{"formula": "orthorhombic FeNiPdPt", "sg": "Pmm2", "case": "+2.4% biaxial strain parallel to (001)", "xc": "MACE-MPA-0 (machine-learned potential)", "strain energy Es [meV atom⁻¹]": 11.30, "mean biaxial stress (tension positive) [GPa]": 5.166}
{"formula": "rhombohedral C2HfSi", "sg": "R3m", "case": "+1.5% biaxial strain parallel to (0001)", "xc": "SevenNet-l3i5+D3(BJ) (machine-learned potential)", "strain energy Es [meV atom⁻¹]": 6.025, "mean biaxial stress (tension positive) [GPa]": 4.764}
{"formula": "wurtzite AlSb", "sg": "P63mc", "case": "uniaxial strain ∥ [0001]: -0.75%", "xc": "revPBE+D3(BJ)", "strain energy Es [meV atom⁻¹]": 0.544, "σ (uniaxial, tension positive) [GPa]": -0.832}
{"formula": "tetragonal Hf3S4Si4Zr", "sg": "I4mm", "case": "+1.6% biaxial strain parallel to (100)", "xc": "CHGNet 0.3.0+D3(BJ) (machine-learned potential)", "strain energy Es [meV atom⁻¹]": 6.713, "mean biaxial stress (tension positive) [GPa]": 3.703}
{"formula": "tetragonal Hf3O8Zr", "sg": "I-42m", "case": "uniaxial strain ∥ [001]: +3%", "xc": "GGA-PBEsol", "strain energy Es [meV atom⁻¹]": 8.487, "σ (uniaxial, tension positive) [GPa]": 8.203}
{"formula": "trigonal C4HfMoSi2", "sg": "P3m1", "case": "ε_biax = -3% in the (0001) plane, all other strains zero", "xc": "GGA-PBE", "strain energy Es [meV atom⁻¹]": 32.66, "mean biaxial stress (tension positive) [GPa]": -14.81}
{"formula": "tetragonal AgCCd2Cl", "sg": "P4/mmm", "case": "under +1.5% shear between [100] and [001]", "xc": "MACE-MPA-0 (machine-learned potential)", "strain energy Es [meV atom⁻¹]": 0.192, "shear stress component [GPa]": 0.212}
{"formula": "PdPtS2Se2", "case": "freestanding sheet, uniaxially strained by +1% along a shortest lattice vector", "xc": "MACE-MPA-0 (machine-learned potential)", "strain energy Es [meV atom⁻¹]": 1.016, "uniaxial stress as force per unit width (positive for tension) [N/m]": 0.597}
{"formula": "orthorhombic CaIrO3", "sg": "Cmcm", "case": "-1% biaxial strain parallel to (001)", "xc": "PET-OMat-S (machine-learned potential)", "strain energy Es [meV atom⁻¹]": 2.488, "mean biaxial stress (tension positive) [GPa]": -3.491}
{"formula": "rhombohedral BaO2Sr", "sg": "R-3m", "case": "under +2.25% shear between [0001] and [11-20]", "xc": "PET-MAD-S 1.6 (machine-learned potential)", "strain energy Es [meV atom⁻¹]": 1.620, "shear stress component [GPa]": 1.181}
{"formula": "In2GaAsSb2", "sg": "P3m1", "case": "+2% uniaxial strain along [1-100]", "xc": "GGA-PBE", "strain energy Es [meV atom⁻¹]": 2.097, "σ (uniaxial, tension positive) [GPa]": 1.147}
{"formula": "K2NiF4-type Ba2O4Sn", "case": "-1.5% biaxial strain parallel to (110)", "xc": "BLYP", "strain energy Es [meV atom⁻¹]": 4.929, "mean biaxial stress (tension positive) [GPa]": -3.058}
{"formula": "hexagonal Mg2O8Pd3", "sg": "P63mc", "case": "under +1.12% shear between [1-100] and [0001]", "xc": "PET-OMAD-S (machine-learned potential)", "strain energy Es [meV atom⁻¹]": 0.172, "shear stress component [GPa]": 0.462}
{"formula": "S2Ta", "case": "freestanding sheet, isotropic in-plane strain of +0.8%", "xc": "CHGNet 0.3.0 (machine-learned potential)", "strain energy Es [meV atom⁻¹]": 1.200, "average in-plane stress (tensile positive) [N/m]": 0.606}
{"formula": "hexagonal GeSn", "sg": "P63mc", "case": "uniaxial strain ∥ [11-20]: +1.6%", "xc": "PET-OMat-S (machine-learned potential)", "strain energy Es [meV atom⁻¹]": 1.427, "σ (uniaxial, tension positive) [GPa]": 1.045}
{"formula": "tetragonal BaCa2O12SrTi4", "sg": "I4/mmm", "case": "ε_biax = +3% in the (001) plane, all other strains zero", "xc": "CHGNet 0.3.0 (machine-learned potential)", "strain energy Es [meV atom⁻¹]": 24.18, "mean biaxial stress (tension positive) [GPa]": 9.680}